DFT results

compound, symmetry, functional, result
CuAsBrCl₆, "P1, triclinic", r2SCAN+rVV10 shifted to the HSE06 gap, 589 nm refractive index along an indicatrix axis inclined at 34° to b 2.00; 589 nm refractive index along an indicatrix axis inclined at 35° to a 2.09; 589 nm refractive index for polarization 22° off the c-axis 2.57
SrYNi₂Ge₄, "Amm2, orthorhombic", DFT (r2SCAN), electric field gradient (EFG) Vzz at strontium nuclei 2.45 ×10²¹ V/m²; electric field gradient asymmetry η at the strontium nucleus 0.66; magnitude of the Sr quadrupole coupling constant 18.1 MHz; highest nuclear quadrupole resonance frequency of strontium 2.91 MHz; electric field gradient (EFG) Vzz at yttrium nuclei 2.33 ×10²¹ V/m²; electric field gradient asymmetry η at the yttrium nucleus 0.87